{"compound": "ZnIn2SnP4", "space_group": "I-42m", "method": "rSCAN", "remark": "doubtful: it includes the strain energy of another functional's geometry", "enthalpy of formation [eV atom⁻¹]": -0.31}
{"compound": "In4PN2Sb", "space_group": "P-4m2", "method": "PBEsol+D3(BJ)", "enthalpy of formation [eV atom⁻¹]": 0.14}
{"compound": "Mg3CdTe3S", "space_group": "No. 160", "method": "rSCAN", "enthalpy of formation [eV atom⁻¹]": -1.03}
{"compound": "SnPb4SeTe4", "space_group": "No. 12", "method": "GAM", "enthalpy of formation [eV atom⁻¹]": -0.30}
{"compound": "MgCd4S5", "space_group": "I-4", "method": "PBEsol+D3(BJ)", "remark": "doubtful: it includes the strain energy of another functional's geometry", "enthalpy of formation [eV atom⁻¹]": -0.82}
{"compound": "Au3Ag2", "space_group": "No. 139", "method": "mBEEF", "remark": "doubtful: it includes the strain energy of another functional's geometry", "enthalpy of formation [eV atom⁻¹]": -0.07}
{"compound": "NiPdAu2Sn8", "space_group": "No. 139", "method": "DFT-r2SCAN", "enthalpy of formation [eV atom⁻¹]": -0.12}
{"compound": "Ge2P2Te5", "space_group": "No. 164", "method": "r2SCAN+rVV10+SOC", "enthalpy of formation [eV atom⁻¹]": 0.11}
{"compound": "Na2PbGeTe2Se2", "space_group": "No. 42", "method": "PET-MAD-S 1.6 (machine-learned potential)", "remark": "doubtful: it relaxed to a cell whose proportions differ from the given one's by over 8%", "enthalpy of formation [eV atom⁻¹]": -0.71}
{"compound": "Sr2CoZnO2Se2", "space_group": "P3m1", "method": "DFT-r2SCAN", "remark": "not the ground state", "enthalpy of formation [eV atom⁻¹]": -1.88}
{"compound": "Mg3Hf3Cu3Zn2In", "space_group": "Imm2", "method": "DFT-PBEsol", "enthalpy of formation [eV atom⁻¹]": -0.12}
{"compound": "Sr2Zn", "space_group": "No. 139", "method": "DFT-HSE06", "enthalpy of formation [eV atom⁻¹]": -0.09}
{"compound": "NbRu3RhAl3", "space_group": "No. 38", "method": "optB88-vdW", "remark": "doubtful: it includes the strain energy of another functional's geometry", "enthalpy of formation [eV atom⁻¹]": -0.72}
{"compound": "ZrWSn2S8", "space_group": "No. 12", "method": "DFT-PBEsol", "enthalpy of formation [eV atom⁻¹]": -0.70}
{"compound": "YPdGe2", "space_group": "No. 166", "method": "DFT-HSE06", "remark": "doubtful: it includes the strain energy of another functional's geometry", "enthalpy of formation [eV atom⁻¹]": -0.83}
{"compound": "Al2SSe2", "space_group": "Imm2", "method": "DFT (LDA)", "remark": "doubtful: it includes the strain energy of another functional's geometry", "enthalpy of formation [eV atom⁻¹]": -0.91}